Computed values

formula	symmetry	case	method	remark	result
HfMnSi (hafnium manganese silicide)	Pnma, No. 62	(001) surface plane, Hf-terminated, with Si beneath	r²SCAN	-	outward relaxation of surface Hf atoms relative to the slab center -0.15 Å
C14 Laves phase NbFe2	P63/mmc	(10-10) surface, ending in Nb2Fe over 2 Fe	r²SCAN	-	work function 4.2 eV
MnS2	Pnnm	(100) surface, ending in S over Mn	r²SCAN	-	outward relaxation of surface S atoms relative to the slab center -0.14 Å
TiFe4Sn intermetallic	F-43m, No. 216	(100) surface plane, Sn-terminated, with 2 Fe beneath and, on the other side, terminated by 2 Fe, with Ti beneath	r²SCAN	-	average surface formation energy 2.06 J m-2; average tensile surface stress (τ11 + τ22)/2 1.5 N/m
ordered Sr0.5Ca0.5CO3	Pmc21, No. 26	O_i center	r2SCAN with HSE06 band edges	-	number of singly occupied orbitals in the +1 charge state 1; number of singly occupied orbitals in the 0 charge state 0.00; number of singly occupied orbitals in the -1 charge state 1; number of singly occupied orbitals in the -2 charge state 0.00
GaNbO4 (gallium niobium oxide)	C2/m, No. 12	Mg_Ga center, growth conditions most conducive to defect formation	r2SCAN with HSE06 band edges	-	E_form (EF at midgap) 0.73 eV
2H-BaNiO3	P63/mmc	F on O's site, in the growth that favours it most	r2SCAN with HSE06 band edges	further charges may be stable	ΔEf(q = +1) with the Fermi energy at the VBM -0.86 eV; ΔEf(q = 0) with the Fermi energy at the VBM 0.93 eV
ordered AlSb0.25As0.75	P-43m, No. 215	As_Al center	r2SCAN+rVV10 with HSE06 band edges	-	full width at half maximum of the emission band at room temperature for hole capture at charge 0 0.21 eV
As2S5	Fdd2	(100) surface, ending in AsS over S	r2SCAN+rVV10	-	direction-averaged surface stress (tensile positive) -0.3 N/m
C49 ZrSi2	-	dilute Ta dopant	r²SCAN	it replaces Zr; with a chemical potential of -1.97 eV for the replaced atom	enthalpy of solution from the pure element -0.61 eV
KTe3O6F(10-11) surface	R-3, No. 148	O-terminated, with Te2O2F beneath	r²SCAN	-	outward relaxation of surface O atoms relative to the slab center -0.15 Å
Ta2S3	P6322	S and Ta on each other's sites, charge: 0	r²SCAN	ends as another defect, in which an exchanged atom lies far from the site that it was given	energy cost of swapping two nearby atoms 3.57 eV
ZnSnAsP	I-42d, No. 122	random solid solution	r2SCAN+rVV10	-	V/N 24 Å^3/atom
CaAl2SiO6	Cc	O vacancy, site 4a at 0.37 0.22 0.08, in the growth that favours it most	r2SCAN with HSE06 band edges	further charges may be stable	ΔEf(q = +2) with the Fermi energy at the VBM -5.99 eV; ΔEf(q = +1) with the Fermi energy at the VBM -2.13 eV; ΔEf(q = 0) with the Fermi energy at the VBM 1.90 eV
InGaO3	R-3c	random alloy	r²SCAN	-	E_form -1.9 eV per atom
ZnAg2SiSe4	I-4, No. 82	Zn_Ag center, site at 0 0 0, multiplicity 2, Wyckoff letter a	HSE	-	(+/0) defect level above the top of the valence band 1.95 eV; donor ionization energy (+/0) 0.02 eV
Cs3Al2Sb3 (cesium aluminum antimonide)	P21/m, No. 11	Cr_Al center	HSE	-	(+/0) defect level above the top of the valence band 0.27 eV; donor ionization energy (+/0) 0.99 eV; acceptor ionization energy (0/−) 0.58 eV; (0/−) defect level below the bottom of the conduction band 0.68 eV; (−/2−) defect level above the top of the valence band 1.23 eV; (−/2−) defect level below the bottom of the conduction band 0.02 eV
Ti2Ir2BiAs	Pm	As vacancy, site 1b at 0.62 0.5 0.39	r2SCAN with HSE06 band edges	further charges may be stable	number of singly occupied orbitals in the +1 charge state 0.00; number of singly occupied orbitals in the 0 charge state 1; number of singly occupied orbitals in the -1 charge state 2
MoNdO4Br	P-1, No. 2	Br_O center, Wyck. 2i, x/a = 0.19, y/b = 0.43, z/c = 0.7	r2SCAN with HSE06 band edges	4f levels left out	(+/0) defect level above the top of the valence band 1.65 eV; donor ionization energy (+/0) 1.41 eV
ordered Mg0.125Zn0.875O	P3m1, No. 156	Al_Mg center	r2SCAN with HSE06 band edges	-	(+/0) defect level above the top of the valence band 2.77 eV; donor ionization energy (+/0) 0.04 eV
Rb2PtCl6 (rubidium platinum chloride)	Fm-3m, No. 225	Ba_Rb center	r2SCAN+rVV10 with HSE06 band edges	further charges may be stable	(+/0) defect level above the top of the valence band 2.12 eV; donor ionization energy (+/0) 1.04 eV
brannerite-type ZnV2O6	C2/m	N on O's site, site 4i at 0.31 0 0.43	r2SCAN with HSE06 band edges	further charges may be stable	(3+/2+) defect level above the top of the valence band 1.29 eV; (3+/2+) defect level below the bottom of the conduction band 2.52 eV; (2+/+) defect level above the top of the valence band 1.80 eV; (2+/+) defect level below the bottom of the conduction band 2.01 eV; (+/−) defect level above the top of the valence band 1.96 eV; (+/−) defect level below the bottom of the conduction band 1.86 eV
SrCu2O4 (strontium copper oxide)	I41/a, No. 88	(110) surface plane, terminated by a half-occupied layer of Cu, with O beneath, from the bulk band edges	r²SCAN	-	electron affinity 4.6 eV
4H-SiC	-	Ti_Si-O_i pair	r²SCAN	-	(+/0) defect level above the top of the valence band -0.19 eV; (0/2−) defect level above the top of the valence band 2.08 eV